DFT results

We ran r²SCAN+rVV10 on polar orthorhombic (Pca21) HfO2 with Ce on 12.5% of the cation sites (film orientation (111), biaxial strain -2%, one Hf28Ce4O64 SQS, switching path: uniform, via tetragonal) (remark: not checked against measurements; the tetragonal structure is distorted) and found that its switching barrier Eb is 53.1 meV per formula unit, its energy difference between the reversed and initial states at fixed dopant positions is 11.5 meV per formula unit, its ½ΔP on switching, c-axis component is 52.4 μC/cm2 and its out-of-plane Ps is 31.2 μC/cm2. When wurtzite AlN co-doped with Mg (16.7% of cation sites) and Ti (16.7% of cation sites) ((0001) film, -1% biaxial strain, Al32Mg8Ti8N48 SQS cell, homogeneous polarization switching via the h-BN-like structure) is calculated with HSE06 on r²SCAN+rVV10 geometries (remark: not checked against measurements), the switching barrier Eb is 326.7 meV per formula unit. We ran HSE06 on r²SCAN+rVV10 geometries on w-ZnO:Be with Be at 8.33% of cation sites ((0001) film, -3% biaxial strain, one Zn44Be4O48 SQS, lowest-barrier unconstrained switching path found, 48 f.u.) (remark: not checked against measurements) and found that its switching barrier Eb is 62.0 meV per formula unit. We ran r²SCAN+rVV10 on wurtzite AlN co-doped with Be (12.5% of cation sites) and Sn (12.5% of cation sites) (0 GPa, one Al36Be6Sn6N48 quasirandom supercell, spatially uniform +P to −P switching through P6_3/mmc) (remark: not checked against measurements) and found that its switching barrier Eb is 275.3 meV per formula unit, its energy difference between the reversed and initial states at fixed dopant positions is -2.5 meV per formula unit and its ½ΔP on switching, c-axis component is 133.2 μC/cm2. We ran HSE06 on r²SCAN+rVV10 geometries on wurtzite AlN co-doped with Li (8.33% of cation sites) and Ti (16.7% of cation sites) (fully relaxed, one Al36Ti8Li4N48 SQS, lowest unconstrained polarization switching pathway found for 48 f.u.) (remark: not checked against measurements) and found that its switching barrier Eb is 61.9 meV per formula unit. When Pca2₁ Hf0.5Zr0.5O2 with Ba on 3.12% and W on 3.12% of the cation sites (σ = 0, Hf15Zr15BaWO64 SQS (one configuration), homogeneous P reversal through P4_2/nmc) is calculated with DFT (r2SCAN) (remark: not checked against measurements; the tetragonal structure is no minimum here, so the path may pass by others), the switching barrier Eb is 42.6 meV per formula unit, the energy difference between the reversed and initial states at fixed dopant positions is -9.8 meV per formula unit and the ½ΔP on switching, c-axis component is 49.0 μC/cm2. We ran DFT (PBEsol) on polar orthorhombic (Pca21) ZrO2 with Nb on 6.25% of the cation sites and N on 3.12% of the anion sites (stress-free, one quasi-random Zr30Nb2O62N2 cell, uniform polarization reversal through the tetragonal structure) (remark: not checked against measurements) and found that its switching barrier Eb is 37.0 meV per formula unit, its energy difference between the reversed and initial states at fixed dopant positions is -1.2 meV per formula unit and its ½ΔP on switching, c-axis component is 54.0 μC/cm2. We ran DFT (PBEsol) on w-BeO:Zn with Zn at 8.33% of cation sites (0 GPa, one Be44Zn4O48 quasirandom supercell, spatially uniform +P to −P switching through P6_3/mmc) (remark: not checked against measurements) and found that its switching barrier Eb is 278.1 meV per formula unit and its energy difference between the reversed and initial states at fixed dopant positions is 0.1 meV per formula unit. We ran r²SCAN+rVV10 on polar orthorhombic (Pca21) Hf0.5Zr0.5O2 with Lu on 6.25% of the cation sites and compensating vacancies on 1.56% of the O sites ((001) film, +2% biaxial strain, one Hf15Zr15Lu2O63 SQS, lowest-barrier unconstrained switching path found, 32 f.u.) (remark: not checked against measurements; the path passes a structure below both polar states) and found that its switching barrier Eb is 12.7 meV per formula unit. When w-ZnO:Ca with Ca at 8.33% of cation sites ((0001) film, +1% biaxial strain, one Zn44Ca4O48 SQS, lowest-barrier unconstrained switching path found, 48 f.u.) is calculated with DFT-LDA (remark: not checked against measurements), the switching barrier Eb is 55.0 meV per formula unit. We ran HSE06 on r²SCAN+rVV10 geometries on polar orthorhombic (Pca21) Hf0.5Zr0.5O2 with Ca on 6.25% of the cation sites and compensating vacancies on 3.12% of the O sites ((001) film at +2% biaxial strain, one quasi-random Hf15Zr15Ca2O62 cell, uniform polarization reversal with the polar and spacer layers swapping roles) (remark: not checked against measurements) and found that its switching barrier Eb is 26.2 meV per formula unit. We ran r²SCAN+rVV10 on polar orthorhombic (Pca21) Hf0.5Zr0.5O2 with Tm on 6.25% of the cation sites and compensating vacancies on 1.56% of the O sites (at zero stress, one Hf15Zr15Tm2O63 SQS realization, spatially uniform switching, roles of polar and spacer layers exchanged) (remark: not checked against measurements; the band's highest image may be no saddle) and found that its switching barrier Eb is 49.1 meV per formula unit. We ran r²SCAN+rVV10 on wurtzite AlN with Zn on 16.7% of the cation sites and Si on 16.7% of the cation sites ((0001) film at +1% biaxial strain, one quasi-random Al32Zn8Si8N48 cell, uniform polarization reversal through the layered hexagonal structure) (remark: not checked against measurements) and found that its switching barrier Eb is 445.1 meV per formula unit, its energy difference between the reversed and initial states at fixed dopant positions is 0.0 meV per formula unit and its ½ΔP on switching, c-axis component is 133.8 μC/cm2. We ran r²SCAN+rVV10 on Pca2₁ ZrO2 with Sr on 3.12% and W on 3.12% of the cation sites (at zero stress, one Zr30SrWO64 SQS realization, spatially uniform switching, roles of polar and spacer layers exchanged) (remark: not checked against measurements) and found that its switching barrier Eb is 30.8 meV per formula unit, its energy difference between the reversed and initial states at fixed dopant positions is 0.4 meV per formula unit and its ½ΔP on switching, c-axis component is 52.4 μC/cm2. When wurtzite AlN with Mg on 12.5% of the cation sites and W on 4.17% of the cation sites (stress-free, one quasi-random Al40Mg6W2N48 cell, uniform polarization reversal through the layered hexagonal structure) is calculated with DFT (PBEsol) (remark: not checked against measurements), the switching barrier Eb is 110.1 meV per formula unit, the energy difference between the reversed and initial states at fixed dopant positions is 3.0 meV per formula unit and the ½ΔP on switching, c-axis component is 124.9 μC/cm2. We ran DFT-LDA on polar orthorhombic (Pca21) HfO2 with La on 6.25% of the cation sites and compensating vacancies on 1.56% of the O sites ((111) film, +2% biaxial strain, one Hf30La2O63 SQS, lowest-barrier unconstrained switching path found, 32 f.u.) (remark: not checked against measurements) and found that its switching barrier Eb is 32.5 meV per formula unit. When wurtzite ZnO with Li on 4.17% of the cation sites and compensating vacancies on 2.08% of the O sites (fully relaxed, one Zn46Li2O47 SQS, lowest unconstrained polarization switching pathway found for 48 f.u.) is calculated with r²SCAN+rVV10 (remark: not checked against measurements), the switching barrier Eb is 57.3 meV per formula unit. We ran DFT (r2SCAN) on polar orthorhombic (Pca21) ZrO2 with Y on 6.25% of the cation sites and Mo on 3.12% of the cation sites (stress-free, one quasi-random Zr29Y2MoO64 cell, uniform polarization reversal with oxygen crossing the cation planes, through Pbcm) (remark: not checked against measurements) and found that its switching barrier Eb is 139.3 meV per formula unit, its energy difference between the reversed and initial states at fixed dopant positions is 1.9 meV per formula unit and its ½ΔP on switching, c-axis component is 68.9 μC/cm2. We ran HSE06 on r²SCAN+rVV10 geometries on w-GaN:In with In at 16.7% of cation sites ((0001) film, +2% biaxial strain, one Ga40In8N48 SQS, lowest-barrier unconstrained switching path found, 48 f.u.) (remark: not checked against measurements) and found that its switching barrier Eb is 100.3 meV per formula unit. When wz-ZnO alloyed with S at an anion fraction of 8.33% (stress-free Zn48O44S4 supercell, coherent polarization reversal via the layered hexagonal structure) is calculated with HSE06 on r²SCAN+rVV10 geometries (remark: not checked against measurements), the switching barrier Eb is 171.1 meV per formula unit. We ran HSE06 on r²SCAN+rVV10 geometries on Pca2₁ HfO2 with Mg on 3.12% and Mo on 3.12% of the cation sites (at zero stress, one Hf30MgMoO64 SQS realization, spatially uniform switching, roles of polar and spacer layers exchanged) (remark: not checked against measurements; may be too low, as this method's own top may lie elsewhere; another path to the same state is lower) and found that its switching barrier Eb is 25.7 meV per formula unit. When wurtzite AlN co-doped with Mg (16.7% of cation sites) and Zr (16.7% of cation sites) ((0001) film, -2% biaxial strain, Al32Mg8Zr8N48 SQS cell, homogeneous polarization switching via the h-BN-like structure) is calculated with HSE06 on r²SCAN+rVV10 geometries (remark: not checked against measurements), the switching barrier Eb is 387.7 meV per formula unit. When polar orthorhombic (Pca21) HfO2 with Sc on 12.5% of the cation sites and compensating vacancies on 3.12% of the O sites (film orientation (111), biaxial strain -2%, one Hf28Sc4O62 SQS, switching path: uniform, via tetragonal) is calculated with HSE06 on r²SCAN+rVV10 geometries (remark: not checked against measurements; includes an atom's hop to another site; the tetragonal structure is distorted), the switching barrier Eb is 55.3 meV per formula unit. When wurtzite AlN co-doped with Ca (16.7% of cation sites) and Si (16.7% of cation sites) ((0001) film, +2% biaxial strain, Al32Ca8Si8N48 SQS cell, homogeneous polarization switching via the h-BN-like structure) is calculated with DFT (r2SCAN) (remark: not checked against measurements), the switching barrier Eb is 373.9 meV per formula unit, the energy difference between the reversed and initial states at fixed dopant positions is -5.4 meV per formula unit and the ½ΔP on switching, c-axis component is 118.7 μC/cm2. We ran DFT (r2SCAN) on polar orthorhombic (Pca21) ZrO2 with Sr on 3.12% of the cation sites and Ta on 6.25% of the cation sites (stress-free, one quasi-random Zr29Ta2SrO64 cell, uniform polarization reversal with oxygen crossing the cation planes, through Pbcm) (remark: not checked against measurements) and found that its switching barrier Eb is 137.3 meV per formula unit, its energy difference between the reversed and initial states at fixed dopant positions is -0.1 meV per formula unit and its ½ΔP on switching, c-axis component is 67.9 μC/cm2. We ran DFT (r2SCAN) on wurtzite AlN co-doped with Mg (8.33% of cation sites) and Si (8.33% of cation sites) ((0001) film, +1% biaxial strain, Al40Mg4Si4N48 SQS cell, homogeneous polarization switching via the h-BN-like structure) (remark: not checked against measurements) and found that its switching barrier Eb is 353.6 meV per formula unit, its energy difference between the reversed and initial states at fixed dopant positions is 2.2 meV per formula unit and its ½ΔP on switching, c-axis component is 130.3 μC/cm2. We ran r²SCAN+rVV10 on polar orthorhombic (Pca21) Hf0.5Zr0.5O2 with uncompensated vacancies on 1.56% of the O sites ((111) film at -2% biaxial strain, one quasi-random Hf16Zr16O63 cell, uniform polarization reversal through the tetragonal structure) (remark: not checked against measurements) and found that its switching barrier Eb is 54.2 meV per formula unit, its energy difference between the reversed and initial states at fixed dopant positions is 2.4 meV per formula unit, its ½ΔP on switching, c-axis component is 59.0 μC/cm2 and its out-of-plane Ps is 35.3 μC/cm2. When wurtzite GaN co-doped with Be (12.5% of cation sites) and Sn (12.5% of cation sites) (0 GPa, one Ga36Be6Sn6N48 quasirandom supercell, spatially uniform +P to −P switching through P6_3/mmc) is calculated with r²SCAN+rVV10 (remark: not checked against measurements), the switching barrier Eb is 412.3 meV per formula unit, the energy difference between the reversed and initial states at fixed dopant positions is 0.1 meV per formula unit and the ½ΔP on switching, c-axis component is 133.4 μC/cm2. We ran r²SCAN+rVV10 on Pca2₁ HfO2 with Al on 6.25% and Nb on 6.25% of the cation sites ((001) layer under equibiaxial strain of 0%, one Hf28Al2Nb2O64 special quasi-random cell, domain-wall-free switching with interchange of spacer and polar sublayers) (remark: not checked against measurements) and found that its switching barrier Eb is 49.0 meV per formula unit, its energy difference between the reversed and initial states at fixed dopant positions is 9.4 meV per formula unit and its ½ΔP on switching, c-axis component is 49.1 μC/cm2. When w-Al0.75Sc0.25N with 6.25% Si and 2.08% compensating vacancies on the cation sublattice ((0001) film, -2% biaxial strain, one Al32Sc12Si3N48 SQS, lowest-barrier unconstrained switching path found, 48 f.u.) is calculated with DFT (PBEsol) (remark: not checked against measurements), the switching barrier Eb is 70.5 meV per formula unit. We ran DFT-LDA on Pca2₁ ZrO2 with La on 6.25% and Ta on 6.25% of the cation sites ((001) layer under equibiaxial strain of -2%, one Zr28La2Ta2O64 special quasi-random cell, domain-wall-free switching with interchange of spacer and polar sublayers) (remark: not checked against measurements) and found that its switching barrier Eb is 23.1 meV per formula unit, its energy difference between the reversed and initial states at fixed dopant positions is -3.0 meV per formula unit and its ½ΔP on switching, c-axis component is 58.5 μC/cm2. When polar orthorhombic (Pca21) HfO2 with Nd on 6.25% of the cation sites and compensating vacancies on 1.56% of the O sites ((111) film at -2% biaxial strain, one quasi-random Hf30Nd2O63 cell, uniform polarization reversal with the polar and spacer layers swapping roles) is calculated with DFT-LDA (remark: not checked against measurements), the switching barrier Eb is 56.9 meV per formula unit, the energy difference between the reversed and initial states at fixed dopant positions is 25.5 meV per formula unit and the ½ΔP on switching, c-axis component is 54.2 μC/cm2.